Computed values

formula, symmetry, method, result
CuZn₆Al₂, C2/m, DFT (r2SCAN), real dielectric function ε1(633 nm) -21; imaginary part of the relative permittivity at 633 nm 39
ScMg2Sb, P4/mmm, DFT (r2SCAN), C11 99.3 GPa; C12 48.3 GPa; C13 36.1 GPa; C33 80.7 GPa; C44 41.0 GPa; C66 42.7 GPa
InPO4, C2221, DFT (r2SCAN), electron effective mass along b 0.47 m0; electron m* (∥ c) 0.52 m0; electron m* (∥ a) 0.54 m0
YScTe2, R3m, r2SCAN+rVV10, yttrium 4d density of states at the Fermi energy per eV per yttrium atom 0.43; scandium 3d density of states at the Fermi energy per eV per scandium atom 0.87; tellurium 5s density of states at the Fermi energy per eV per tellurium atom 0.004; tellurium 5p density of states at the Fermi energy per eV per tellurium atom 0.037
In₄SnS₄, Pa3̄, r2SCAN+rVV10, electron DOS effective mass 0.19 m0; effective DOS Nc (T = 300 K) 2.1e+18 cm^-3; energy of the next conduction band above the lowest one 0.68 eV; hole effective mass 1.7 m0; mh* (DOS) 3.4 m0; effective valence band density of states (300 K) 1.5e+20 cm^-3
Sc(BF₄)₃, P6₃/m, DFT (r2SCAN), cell volume per atom 11.1 Å³ per atom
Ti₅AuIn₄, P4/mmm, DFT (r2SCAN), plasma frequency 3.23 eV; √⟨v_F²⟩ 3.66 ×10⁵ m/s; product of resistivity and mean free path 18.8 ×10⁻¹⁶ Ω m²; plasma frequency along the direction where it is lowest 0.88 eV; ħω_p (max) 3.90 eV; ρ × λ (best axis) 12.9 ×10⁻¹⁶ Ω m²
C₂₆H₃₂Cl₄N₄O₂Pt, P1̄, r2SCAN+rVV10, cell volume per atom 9.9 Å³ per atom
Mn₃V₂O₈ (manganese(II) orthovanadate), I4̄, r2SCAN+U, formation energy per atom -2.29 eV/atom
Er₆MnBi₂, P6̄2m, r2SCAN+rVV10, abs(CQ) for Bi 12.8 MHz; highest ν_NQR(Bi) 2.13 MHz
CaMg4Si2, P42/mnm, DFT (r2SCAN), cell volume per atom 21.6 Å³ per atom
ScZrPt2Zn2, P-3m1, DFT (r2SCAN), real dielectric function ε1(633 nm) -0.81; imaginary part of the relative permittivity at 633 nm 13
La₃YIr₈, R3m, DFT (r2SCAN), "absorption cross section per particle volume (C_abs/V) for a small sphere immersed in water, 400 to 700 nm 13 μm²/μm³; absorption cross section per particle volume (C_abs/V) for a small sphere immersed in water, 700 to 1350 nm 2.6 μm²/μm³"
BaPdPtAl5, Imm2, DFT (r2SCAN), bare Drude plasma energy 4.74 eV; smallest principal value of unscreened ħω_p 3.91 eV; lowest plasmon energy ħω_pl 12.85 eV; LSPR quality factor −ε′/ε″ (λ = 633 nm) 0.26; solar absorptance αs (opaque) 39 %; T_vis of a 10 nm film 29 %
NASICON-type calcium zirconium phosphate, -, hybrid DFT (HSE06), calculated band gap 6.20 eV
Ti5Sn3Si, P63/mcm, DFT (r2SCAN), L* (CIELAB colour) 74; CIELAB a* 4; colour coordinate b* 3; chroma (C*ab) 5
Mn(IO₃)₂ (manganese iodate), P2₁, DFT (r2SCAN), Mn 3d orbital occupancy per atom 5.1; VBM-referenced center of mass of the occupied Mn 3d partial DOS -1.72 eV; I 5p orbital occupancy per atom 2.1; VBM-referenced center of mass of the occupied I 5p partial DOS -6.67 eV; O 2p orbital occupancy per atom 4.9; VBM-referenced center of mass of the occupied O 2p partial DOS -4.10 eV
Ca₂CuWO₆, P2₁/c, r2SCAN+U, maximum integrated spin magnetization within an atomic sphere 0.73 Bohr magnetons; energy of the lowest competing magnetic order relative to the lowest altermagnetic order -5.6 meV per magnetic atom
NbPd₄Ge, C2/c, DFT (r2SCAN), average QTAIM atomic volume of Nb 13.6 Å3; average QTAIM atomic volume of Pd 15.9 Å3; average QTAIM atomic volume of Ge 13.9 Å3
Na4ZnNp3N8, R-3m, DFT (r2SCAN), cell volume per atom 13.8 Å³ per atom
Cs₃LiTh₂Se₆, C2/m, r2SCAN+rVV10, formation energy per atom -1.80 eV/atom
YRhGa, Pnma, DFT (r2SCAN), plasma frequency 3.65 eV; √⟨v_F²⟩ 4.06 ×10⁵ m/s; product of resistivity and mean free path 16.1 ×10⁻¹⁶ Ω m²; plasma frequency along the direction where it is lowest 1.91 eV; ħω_p (max) 4.85 eV; ρ × λ (best axis) 9.60 ×10⁻¹⁶ Ω m²
Zn₅TeSe₄, I4̄m2, DFT (r2SCAN), shear modulus μ 28.9 GPa; E 74.9 GPa; Poisson's ratio ν 0.30; calculated density 5.37 g/cm3; bulk modulus B 61.6 GPa; universal anisotropy 0.76
Ag₃(PO₄)₂, P1, DFT (r2SCAN), average QTAIM charge of Ag 1.07 e; average QTAIM charge of P 3.83 e; average QTAIM charge of O -1.36 e